Simulation summary

Compound & Case & Functional & Remark & Result \\
\hline
Hf0.5Zr0.5O2 in the antipolar orthorhombic phase, space group Pbca (No. 61) & in-plane lattice fixed to the polar phase's (001) plane at -1% biaxial strain, most stable orientation of this phase, one Hf16Zr16O64 special quasirandom structure & DFT-LDA & not checked against measurements & calculated electronic band gap 3.98 eV \\
sub-stoichiometric tetragonal HfO2 (P42/nmc) with 3.12% uncompensated vacancies on O sites & Hf32O62 periodic cell, no epitaxial constraint, relaxed lattice & r2SCAN+rVV10 & not checked against measurements & calculated electronic band gap (counting any defect levels) 1.58 eV \\
perovskite CaTiO3 with 1 Ca for Ti and 1 O vacancy in 8 formula units & lowest arrangement found, stress-free, space group P1 & r2SCAN+rVV10 & not checked against measurements & calculated electronic band gap 2.67 eV \\
polar orthorhombic Hf0.5Zr0.5O2 with Si substituting for 6.25% of the cations & in-plane lattice fixed to the polar phase's (001) plane at -2% biaxial strain, most stable orientation of this phase, one Hf15Zr15Si2O64 special quasirandom structure & DFT (PBEsol) & not checked against measurements & calculated electronic band gap (counting any defect levels) 3.95 eV \\
Ca and Ti co-doped wurtzite GaN (16.7% and 16.7% of cation sites, respectively) & (0001) film, 0% biaxial strain, one Ga32Ca8Ti8N48 SQS & HSE06 on r2SCAN+rVV10 geometries & this method missed its lab check & calculated electronic band gap (counting any defect levels) 2.61 eV \\
antipolar orthorhombic Hf0.5Zr0.5O2 (space group Pbca) in which aluminum and silicon substitute for 6.25% and 3.12% of the cations, respectively, and 1.56% of the oxygen sites are left empty to compensate & zero stress, one Zr15Hf14Al2SiO63 special quasirandom structure (SQS) & r2SCAN+rVV10 & not checked against measurements & calculated electronic band gap (counting any defect levels) 4.11 eV \\
antiparallel bilayer of GaSe-type AlTe on InSe in AbbA CbbC stacking & site letters run upward, cations lowercase and anions uppercase, layers constrained to equal in-plane lattice constants & HSE06 on r2SCAN+rVV10 geometries & not checked against measurements & calculated electronic band gap 1.65 eV \\
polar orthorhombic HfO2 with Ce substituting for 6.25% of the cations & (001) film, in-plane biaxial strain 0%, a single quasi-random Hf30Ce2O64 configuration, best (lowest) unconstrained path found for reversing P in 32 f.u. & HSE06 on r2SCAN+rVV10 geometries & - & calculated electronic band gap (at the transition state) 4.00 eV \\
Be-doped zincblende GaN (12.5% cation substitution) with charge-compensating vacancies on 4.17% of the N sites & zero stress, one Ga42Be6N46 special quasirandom structure (SQS) & r2SCAN meta-GGA & the same calculation in HSE06 missed its lab check & calculated electronic band gap (counting any defect levels) 1.50 eV \\
layered hexagonal (held flat) GaN with Sc on 33.3% of the cation sites & clamped to the wurtzite phase's (0001) plane at -2% biaxial strain, one quasi-random Ga32Sc16N48 cell & HSE06 on r2SCAN+rVV10 geometries & this method missed its lab check & calculated electronic band gap (counting any defect levels) 3.47 eV \\
zinc-blende-type AlN alloyed with Er at a cation fraction of 16.7% & zero stress, one Al40Er8N48 special quasirandom structure (SQS) & DFT-LDA & the same calculation in HSE06 missed its lab check; 4f levels left out & calculated electronic band gap (counting any defect levels) 2.89 eV \\
a (111) superlattice of perovskite SrTiO3 and LaAlO3 & 3 and 1 cation planes in turn, stress-free, space group P1 & DD-PBE0 on r2SCAN+rVV10 geometries & not checked against measurements & calculated electronic band gap 4.03 eV \\